Relaxed structures from a DFT study of the solute W on the (111) surface of Ir (Fm-3m); unreconstructed, with the B step (close-packed, with a triangular microfacet), on the vicinal (332) surface with terraces 12.5 Å wide, one W per 8.1 Å of step

They can include metastable forms, forms that only their symmetry keeps from distorting, and reference structures, such as a clean host or a free molecule. Many lattices were held, and may come from another functional.

A slab (80 Ir and 1 W atoms), relaxed in PBEsol with the first 39 atoms held:
81
Lattice="8.1361 0 0 0 12.7206 0 0 0 24.6" pbc="T T F"
Ir 1.356 8.095 5.485
Ir 4.068 8.095 5.485
Ir 6.78 8.095 5.485
Ir 0 10.408 5.894
Ir 2.712 10.408 5.894
Ir 5.424 10.408 5.894
Ir 1.356 0 6.303
Ir 4.068 0 6.303
Ir 6.78 0 6.303
Ir 0 2.313 6.711
Ir 2.712 2.313 6.711
Ir 5.424 2.313 6.711
Ir 1.356 4.626 7.12
Ir 4.068 4.626 7.12
Ir 6.78 4.626 7.12
Ir 0 6.939 7.529
Ir 2.712 6.939 7.529
Ir 5.424 6.939 7.529
Ir 1.356 9.251 7.938
Ir 4.068 9.251 7.938
Ir 6.78 9.251 7.938
Ir 0 11.564 8.347
Ir 2.712 11.564 8.347
Ir 5.424 11.564 8.347
Ir 1.356 1.156 8.756
Ir 4.068 1.156 8.756
Ir 6.78 1.156 8.756
Ir 0 3.469 9.165
Ir 2.712 3.469 9.165
Ir 5.424 3.469 9.165
Ir 1.356 5.782 9.573
Ir 4.068 5.782 9.573
Ir 6.78 5.782 9.573
Ir 0 8.095 9.982
Ir 2.712 8.095 9.982
Ir 5.424 8.095 9.982
Ir 1.356 10.408 10.391
Ir 4.068 10.408 10.391
Ir 6.78 10.408 10.391
Ir 2.724 0.007 10.761
Ir 5.412 0.007 10.761
Ir 0 12.713 10.786
Ir 1.355 2.309 11.202
Ir 4.068 2.32 11.201
Ir 6.781 2.309 11.202
Ir 0 4.613 11.627
Ir 2.711 4.614 11.621
Ir 5.425 4.614 11.621
Ir 1.354 6.906 12.022
Ir 4.068 6.907 12.032
Ir 6.782 6.906 12.022
Ir 2.715 9.235 12.43
Ir 5.421 9.235 12.43
Ir 0 9.244 12.454
Ir 4.068 11.561 12.813
Ir 1.342 11.537 12.867
Ir 6.794 11.537 12.867
Ir 0 1.127 13.217
Ir 2.719 1.121 13.204
Ir 5.418 1.121 13.204
Ir 1.355 3.442 13.621
Ir 6.781 3.442 13.621
Ir 4.068 3.454 13.619
Ir 2.72 5.805 14.141
Ir 5.416 5.805 14.141
Ir 0 5.833 14.151
Ir 1.36 8.114 14.435
Ir 4.068 8.124 14.438
Ir 6.776 8.114 14.435
W 0 10.41 14.819
Ir 2.696 10.39 14.838
Ir 5.44 10.39 14.838
Ir 1.348 0.005 15.236
Ir 6.788 0.005 15.236
Ir 4.068 12.703 15.222
Ir 0 2.268 15.63
Ir 2.719 2.279 15.628
Ir 5.418 2.279 15.628
Ir 1.352 4.499 15.978
Ir 4.068 4.483 15.99
Ir 6.784 4.499 15.978

A slab (80 Ir and 1 W atoms), relaxed in PBEsol with the first 39 atoms held:
81
Lattice="8.1361 0 0 0 12.7206 0 0 0 24.6" pbc="T T F"
Ir 1.356 8.095 5.485
Ir 4.068 8.095 5.485
Ir 6.78 8.095 5.485
Ir 0 10.408 5.894
Ir 2.712 10.408 5.894
Ir 5.424 10.408 5.894
Ir 1.356 0 6.303
Ir 4.068 0 6.303
Ir 6.78 0 6.303
Ir 0 2.313 6.711
Ir 2.712 2.313 6.711
Ir 5.424 2.313 6.711
Ir 1.356 4.626 7.12
Ir 4.068 4.626 7.12
Ir 6.78 4.626 7.12
Ir 0 6.939 7.529
Ir 2.712 6.939 7.529
Ir 5.424 6.939 7.529
Ir 1.356 9.251 7.938
Ir 4.068 9.251 7.938
Ir 6.78 9.251 7.938
Ir 0 11.564 8.347
Ir 2.712 11.564 8.347
Ir 5.424 11.564 8.347
Ir 1.356 1.156 8.756
Ir 4.068 1.156 8.756
Ir 6.78 1.156 8.756
Ir 0 3.469 9.165
Ir 2.712 3.469 9.165
Ir 5.424 3.469 9.165
Ir 1.356 5.782 9.573
Ir 4.068 5.782 9.573
Ir 6.78 5.782 9.573
Ir 0 8.095 9.982
Ir 2.712 8.095 9.982
Ir 5.424 8.095 9.982
Ir 1.356 10.408 10.391
Ir 4.068 10.408 10.391
Ir 6.78 10.408 10.391
Ir 0 0.001 10.78
Ir 2.711 12.718 10.778
Ir 5.425 12.718 10.778
Ir 1.356 2.32 11.206
Ir 4.068 2.317 11.205
Ir 6.78 2.32 11.206
Ir 2.715 4.616 11.629
Ir 5.421 4.616 11.629
Ir 0 4.628 11.653
Ir 1.349 6.902 12.039
Ir 4.068 6.906 12.038
Ir 6.787 6.902 12.039
Ir 0 9.236 12.419
Ir 2.717 9.237 12.418
Ir 5.419 9.237 12.418
Ir 1.353 11.551 12.827
Ir 4.068 11.55 12.817
Ir 6.783 11.551 12.827
Ir 0 1.128 13.211
Ir 2.719 1.111 13.206
Ir 5.418 1.111 13.206
Ir 4.068 3.449 13.625
Ir 1.351 3.461 13.636
Ir 6.785 3.461 13.636
Ir 2.692 5.823 14.144
Ir 5.444 5.823 14.144
W 0 5.807 14.184
Ir 1.337 8.121 14.427
Ir 4.068 8.121 14.427
Ir 6.799 8.121 14.427
Ir 0 10.4 14.822
Ir 2.723 10.422 14.83
Ir 5.413 10.422 14.83
Ir 1.353 0.003 15.226
Ir 6.783 0.003 15.226
Ir 4.068 12.697 15.227
Ir 0 2.271 15.632
Ir 2.73 2.263 15.615
Ir 5.407 2.263 15.615
Ir 1.327 4.5 16.01
Ir 4.068 4.5 15.972
Ir 6.809 4.5 16.01

A slab (80 Ir and 1 W atoms), relaxed in PBEsol with the first 39 atoms held:
81
Lattice="8.1361 0 0 0 12.7206 0 0 0 24.6" pbc="T T F"
Ir 1.356 8.095 5.485
Ir 4.068 8.095 5.485
Ir 6.78 8.095 5.485
Ir 0 10.408 5.894
Ir 2.712 10.408 5.894
Ir 5.424 10.408 5.894
Ir 1.356 0 6.303
Ir 4.068 0 6.303
Ir 6.78 0 6.303
Ir 0 2.313 6.711
Ir 2.712 2.313 6.711
Ir 5.424 2.313 6.711
Ir 1.356 4.626 7.12
Ir 4.068 4.626 7.12
Ir 6.78 4.626 7.12
Ir 0 6.939 7.529
Ir 2.712 6.939 7.529
Ir 5.424 6.939 7.529
Ir 1.356 9.251 7.938
Ir 4.068 9.251 7.938
Ir 6.78 9.251 7.938
Ir 0 11.564 8.347
Ir 2.712 11.564 8.347
Ir 5.424 11.564 8.347
Ir 1.356 1.156 8.756
Ir 4.068 1.156 8.756
Ir 6.78 1.156 8.756
Ir 0 3.469 9.165
Ir 2.712 3.469 9.165
Ir 5.424 3.469 9.165
Ir 1.356 5.782 9.573
Ir 4.068 5.782 9.573
Ir 6.78 5.782 9.573
Ir 0 8.095 9.982
Ir 2.712 8.095 9.982
Ir 5.424 8.095 9.982
Ir 1.356 10.408 10.391
Ir 4.068 10.408 10.391
Ir 6.78 10.408 10.391
Ir 2.713 12.713 10.779
Ir 5.424 12.716 10.778
Ir 8.135 12.713 10.779
Ir 1.356 2.297 11.17
Ir 4.066 2.316 11.209
Ir 6.782 2.316 11.209
Ir 0.001 4.609 11.625
Ir 2.711 4.609 11.625
Ir 5.424 4.618 11.634
Ir 1.356 6.901 12.038
Ir 4.072 6.914 12.013
Ir 6.776 6.914 12.013
Ir 0 9.235 12.417
Ir 2.712 9.235 12.417
Ir 5.424 9.235 12.421
Ir 1.356 11.562 12.831
Ir 4.065 11.554 12.819
Ir 6.783 11.554 12.819
Ir 0.004 1.133 13.208
Ir 2.708 1.133 13.208
Ir 5.424 1.126 13.215
Ir 4.07 3.452 13.638
Ir 6.778 3.452 13.638
Ir 1.356 3.477 13.666
Ir 0.013 5.821 14.187
Ir 2.699 5.821 14.187
Ir 5.424 5.843 14.15
Ir 1.356 8.128 14.432
Ir 4.07 8.121 14.424
Ir 6.778 8.121 14.424
Ir 0.003 10.405 14.82
Ir 2.71 10.405 14.82
Ir 5.424 10.422 14.825
Ir 1.356 0.011 15.229
Ir 4.082 12.689 15.224
Ir 6.766 12.689 15.224
Ir 0.002 2.286 15.637
Ir 2.71 2.286 15.637
Ir 5.424 2.264 15.64
W 1.356 4.485 15.973
Ir 4.064 4.497 16.003
Ir 6.784 4.497 16.003

A slab (81 Ir and 1 W atoms), relaxed in PBEsol with the first 39 atoms held:
82
Lattice="8.1361 0 0 0 12.7206 0 0 0 24.6" pbc="T T F"
Ir 1.356 8.095 5.485
Ir 4.068 8.095 5.485
Ir 6.78 8.095 5.485
Ir 0 10.408 5.894
Ir 2.712 10.408 5.894
Ir 5.424 10.408 5.894
Ir 1.356 0 6.303
Ir 4.068 0 6.303
Ir 6.78 0 6.303
Ir 0 2.313 6.711
Ir 2.712 2.313 6.711
Ir 5.424 2.313 6.711
Ir 1.356 4.626 7.12
Ir 4.068 4.626 7.12
Ir 6.78 4.626 7.12
Ir 0 6.939 7.529
Ir 2.712 6.939 7.529
Ir 5.424 6.939 7.529
Ir 1.356 9.251 7.938
Ir 4.068 9.251 7.938
Ir 6.78 9.251 7.938
Ir 0 11.564 8.347
Ir 2.712 11.564 8.347
Ir 5.424 11.564 8.347
Ir 1.356 1.156 8.756
Ir 4.068 1.156 8.756
Ir 6.78 1.156 8.756
Ir 0 3.469 9.165
Ir 2.712 3.469 9.165
Ir 5.424 3.469 9.165
Ir 1.356 5.782 9.573
Ir 4.068 5.782 9.573
Ir 6.78 5.782 9.573
Ir 0 8.095 9.982
Ir 2.712 8.095 9.982
Ir 5.424 8.095 9.982
Ir 1.356 10.408 10.391
Ir 4.068 10.408 10.391
Ir 6.78 10.408 10.391
Ir 2.712 12.709 10.783
Ir 5.427 12.708 10.784
Ir 8.133 12.708 10.784
Ir 1.356 2.301 11.188
Ir 4.068 2.301 11.188
Ir 6.78 2.308 11.197
Ir 2.712 4.592 11.591
Ir 5.427 4.61 11.625
Ir 8.133 4.61 11.625
Ir 1.356 6.913 12.019
Ir 4.068 6.913 12.019
Ir 6.78 6.915 12.02
Ir 0.007 9.231 12.418
Ir 2.712 9.224 12.445
Ir 5.417 9.231 12.418
Ir 1.358 11.547 12.835
Ir 4.066 11.547 12.835
Ir 6.78 11.537 12.836
Ir 0.003 1.127 13.217
Ir 2.712 1.133 13.222
Ir 5.421 1.127 13.217
Ir 1.354 3.44 13.608
Ir 4.07 3.44 13.608
Ir 6.78 3.437 13.624
Ir 2.712 5.78 14.039
Ir 5.453 5.819 14.109
Ir 8.107 5.819 14.109
Ir 6.78 8.129 14.42
Ir 1.353 8.09 14.583
Ir 4.071 8.09 14.583
Ir 0.004 10.405 14.828
Ir 5.421 10.405 14.828
Ir 2.712 10.427 14.851
Ir 1.362 0.021 15.237
Ir 4.062 0.021 15.237
Ir 6.78 12.705 15.234
Ir 2.712 2.336 15.628
Ir 5.439 2.279 15.624
Ir 8.121 2.279 15.624
Ir 6.78 4.51 15.977
Ir 1.338 4.637 16.016
Ir 4.086 4.637 16.016
W 2.712 6.751 16.314

A slab (81 Ir and 1 W atoms), relaxed in PBEsol with the first 39 atoms held:
82
Lattice="8.1361 0 0 0 12.7206 0 0 0 24.6" pbc="T T F"
Ir 1.356 8.095 5.485
Ir 4.068 8.095 5.485
Ir 6.78 8.095 5.485
Ir 0 10.408 5.894
Ir 2.712 10.408 5.894
Ir 5.424 10.408 5.894
Ir 1.356 0 6.303
Ir 4.068 0 6.303
Ir 6.78 0 6.303
Ir 0 2.313 6.711
Ir 2.712 2.313 6.711
Ir 5.424 2.313 6.711
Ir 1.356 4.626 7.12
Ir 4.068 4.626 7.12
Ir 6.78 4.626 7.12
Ir 0 6.939 7.529
Ir 2.712 6.939 7.529
Ir 5.424 6.939 7.529
Ir 1.356 9.251 7.938
Ir 4.068 9.251 7.938
Ir 6.78 9.251 7.938
Ir 0 11.564 8.347
Ir 2.712 11.564 8.347
Ir 5.424 11.564 8.347
Ir 1.356 1.156 8.756
Ir 4.068 1.156 8.756
Ir 6.78 1.156 8.756
Ir 0 3.469 9.165
Ir 2.712 3.469 9.165
Ir 5.424 3.469 9.165
Ir 1.356 5.782 9.573
Ir 4.068 5.782 9.573
Ir 6.78 5.782 9.573
Ir 0 8.095 9.982
Ir 2.712 8.095 9.982
Ir 5.424 8.095 9.982
Ir 1.356 10.408 10.391
Ir 4.068 10.408 10.391
Ir 6.78 10.408 10.391
Ir 5.424 0.009 10.763
Ir 2.716 12.716 10.787
Ir 8.132 12.716 10.787
Ir 1.356 2.312 11.197
Ir 4.075 2.321 11.198
Ir 6.773 2.321 11.198
Ir 0.001 4.607 11.619
Ir 2.711 4.607 11.619
Ir 5.424 4.608 11.621
Ir 1.356 6.91 12.03
Ir 4.068 6.901 12.024
Ir 6.781 6.901 12.024
Ir 0.007 9.242 12.416
Ir 2.705 9.242 12.416
Ir 5.424 9.238 12.414
Ir 1.356 11.551 12.831
Ir 4.063 11.553 12.824
Ir 6.785 11.553 12.824
Ir 0.004 1.12 13.207
Ir 2.708 1.12 13.207
Ir 5.424 1.112 13.214
Ir 1.356 3.438 13.616
Ir 4.068 3.446 13.621
Ir 6.78 3.446 13.621
Ir 2.717 5.817 14.135
Ir 5.424 5.816 14.127
Ir 8.131 5.817 14.135
Ir 1.356 8.081 14.423
Ir 4.072 8.091 14.419
Ir 6.776 8.091 14.419
Ir 5.424 10.395 14.829
Ir 2.809 10.331 14.913
Ir 8.039 10.331 14.913
Ir 4.093 0.019 15.236
Ir 6.755 0.019 15.236
Ir 1.356 0.096 15.348
Ir 2.727 2.302 15.633
Ir 5.424 2.29 15.626
Ir 8.121 2.302 15.633
Ir 1.356 4.516 15.973
Ir 4.069 4.519 15.981
Ir 6.779 4.519 15.981
W 1.356 10.875 16.683

A slab (81 Ir and 1 W atoms), relaxed in PBEsol with the first 39 atoms held:
82
Lattice="8.1361 0 0 0 12.7206 0 0 0 24.6" pbc="T T F"
Ir 1.356 8.095 5.485
Ir 4.068 8.095 5.485
Ir 6.78 8.095 5.485
Ir 0 10.408 5.894
Ir 2.712 10.408 5.894
Ir 5.424 10.408 5.894
Ir 1.356 0 6.303
Ir 4.068 0 6.303
Ir 6.78 0 6.303
Ir 0 2.313 6.711
Ir 2.712 2.313 6.711
Ir 5.424 2.313 6.711
Ir 1.356 4.626 7.12
Ir 4.068 4.626 7.12
Ir 6.78 4.626 7.12
Ir 0 6.939 7.529
Ir 2.712 6.939 7.529
Ir 5.424 6.939 7.529
Ir 1.356 9.251 7.938
Ir 4.068 9.251 7.938
Ir 6.78 9.251 7.938
Ir 0 11.564 8.347
Ir 2.712 11.564 8.347
Ir 5.424 11.564 8.347
Ir 1.356 1.156 8.756
Ir 4.068 1.156 8.756
Ir 6.78 1.156 8.756
Ir 0 3.469 9.165
Ir 2.712 3.469 9.165
Ir 5.424 3.469 9.165
Ir 1.356 5.782 9.573
Ir 4.068 5.782 9.573
Ir 6.78 5.782 9.573
Ir 0 8.095 9.982
Ir 2.712 8.095 9.982
Ir 5.424 8.095 9.982
Ir 1.356 10.408 10.391
Ir 4.068 10.408 10.391
Ir 6.78 10.408 10.391
Ir 2.716 0.001 10.784
Ir 5.42 0.001 10.784
Ir 0 12.715 10.785
Ir 1.36 2.313 11.201
Ir 4.068 2.342 11.17
Ir 6.777 2.313 11.201
Ir 0 4.611 11.621
Ir 2.71 4.611 11.623
Ir 5.427 4.611 11.623
Ir 1.357 6.905 12.023
Ir 4.068 6.899 12.02
Ir 6.78 6.905 12.023
Ir 0 9.238 12.415
Ir 2.707 9.243 12.418
Ir 5.429 9.243 12.418
Ir 1.339 11.561 12.835
Ir 4.068 11.559 12.831
Ir 6.797 11.561 12.835
Ir 0 1.111 13.213
Ir 2.715 1.125 13.202
Ir 5.421 1.125 13.202
Ir 1.356 3.436 13.619
Ir 4.068 3.447 13.612
Ir 6.78 3.436 13.619
Ir 0 5.818 14.126
Ir 2.717 5.826 14.134
Ir 5.419 5.826 14.134
Ir 1.36 8.105 14.414
Ir 4.068 8.107 14.418
Ir 6.776 8.105 14.414
Ir 2.742 10.382 14.823
Ir 5.394 10.382 14.823
Ir 0 10.265 14.963
Ir 4.068 0.011 15.221
Ir 1.452 0.031 15.386
Ir 6.684 0.031 15.386
Ir 0 2.321 15.632
Ir 2.722 2.299 15.618
Ir 5.414 2.299 15.618
Ir 1.361 4.519 15.973
Ir 4.068 4.526 15.978
Ir 6.775 4.519 15.973
W 0 11.643 16.863
